Within r2SCAN, Hf6 N1 Zr3 (Cmc21, #36) is found to have a net spin moment of 0.00 μB/atom.
skutterudite IrP3 (Im-3, #204) was studied in r2SCAN, where its shear modulus equals 128 GPa and its Young's modulus of elasticity equals 311 GPa.
Ca1 Co1 F6 (R-3, #148) (start: HSE06) was studied in spin-polarised G₀W₀@HSE06 (with r2SCAN+U's spin-orbit coupling added), where its HSE06+G0W0 band gap with spin-orbit coupling equals 5.08 eV, its energy separation between spin-up and spin-down conduction band minima from one-shot GW on HSE06 with spin-orbit interaction equals 0.99 eV and its energy of the lowest unoccupied d state above the CBM (G0W0 on HSE06, with SOC) equals 0.00 eV.
O10 Sr5 Ta2 (P21, #4) was studied in r2SCANh, where its net spin moment equals 0.00 μB/atom.